DFT results

r²SCAN run on InGaZnO4 (amorphous, quench rate = 270 K/ps), Zn atom (bonded to 4 O; 2.72 Å from the defect) at interstitial H (charge -1; as a hydroxyl; nearest metals Zn at 2.6 Å, Zn at 2.7 Å, Zn at 2.8 Å, In at 2.9 Å and In at 3.3 Å) (remark: not checked against measurements; a learned potential made the glass; metals trap two of the electrons, and in HSE06 such forms are almost never as stable as charge +1; includes a lasting rearrangement of the glass; without the cell's charged background, about 0.2 eV higher per unit of positive charge; with the core hole its sign may differ) finished: initial-state chemical shift of the Zn 1s binding energy from its mean in the defect-free film = 0.42 eV, ΔE_B(Zn 1s, initial state) with respect to the same site in the defect-free cell = 0.07 eV